DFT-PBE gives hexagonal Ag4Zr3Ge2 in P-62m ((0001)-plane biaxial strain: -1%) a N(E) within ~0.2 eV of EF of 0.444 states/eV per atom, a strain energy Es of 0.712 meV/atom and a mean in-plane normal stress in the tension-positive convention of -0.598 GPa. RPBE gives SrZn2Sb2 in P-3m1 (-1.5% uniaxial strain along [11-20]) a N(E) within ~0.2 eV of EF of 0.032 states/eV per atom, a strain energy Es of 1.519 meV/atom and a uniaxial stress σ (positive in tension) of -0.931 GPa. optB88-vdW gives IrAgGa6 in P-6m2 (at 2 GPa) a N(E) within ~0.2 eV of EF of 0.390 states/eV per atom. PBE+D3(BJ) predicts that VSnS4 in P2/m (+0.8% uniaxial strain along [001]) has a N(E) within ~0.2 eV of EF of 0.454 states/eV per atom, a spin polarisation of the electronic states near the Fermi level of 57.47 %, a largest local spin magnetic moment μ_spin of 0.794 Bohr magnetons, a strain energy Es of 0.483 meV/atom and a uniaxial stress σ (positive in tension) of 1.020 GPa. TPSS predicts that LiMg2Pt in Fm-3m (+1% biaxial strain in the (111) plane) has a N(E) within ~0.2 eV of EF of 0.368 states/eV per atom and a Fermi-surface average of vF of 8.205 10⁵ m/s. rev-vdW-DF2 predicts that rhombohedral PbSiCSn in R3m (at the lattice parameters of GeSiCSn) has a N(E) within ~0.2 eV of EF of 0.342 states/eV per atom and a Fermi-surface average of vF of 9.069 10⁵ m/s. DFT-PBE gives monoclinic NiPtIr2Si4 in Pm (uniaxial strain ε = +3% along [001]) a N(E) within ~0.2 eV of EF of 0.275 states/eV per atom, a strain energy Es of 7.404 meV/atom and a uniaxial stress σ (positive in tension) of 5.545 GPa. DFT-PBEsol gives tetragonal Ag2Au in I4/mmm (at the lattice parameters of AuCu2) a N(E) within ~0.2 eV of EF of 0.226 states/eV per atom and a Fermi-surface average of vF of 13.62 10⁵ m/s. PW91 predicts that tetragonal Al5Rh4Pt in P4/m has a N(E) within ~0.2 eV of EF of 0.268 states/eV per atom. DFT-PBE gives trigonal SnEuNAs in P3m1 (remark: doubtful) a N(E) within ~0.2 eV of EF of 0.745 states/eV per atom and a spin polarisation of the electronic states near the Fermi level of 9.73 %. optB88-vdW predicts that monoclinic Zn2SrN2 in P2/m has a N(E) within ~0.2 eV of EF of 0.215 states/eV per atom. rev-vdW-DF2 gives Cd2SSe in R-3m (on the lattice of Sn2SSe) (remark: doubtful) a N(E) within ~0.2 eV of EF of 0.181 states/eV per atom. optB88-vdW predicts that hexagonal TlSc2P3 in P-6m2 has a N(E) within ~0.2 eV of EF of 0.425 states/eV per atom. DFT-PBEsol gives rhombohedral Sb in R-3m (-2% biaxial strain in the (0001) plane) (remark: doubtful) a N(E) within ~0.2 eV of EF of 0.172 states/eV per atom. revTPSS predicts that trigonal MoNbN2 in P3m1 (+2.25% shear deformation between [1-100] and [0001]) has a N(E) within ~0.2 eV of EF of 0.322 states/eV per atom. optB86b-vdW gives tetragonal Tc2ThSi2 in I4/mmm a N(E) within ~0.2 eV of EF of 0.990 states/eV per atom.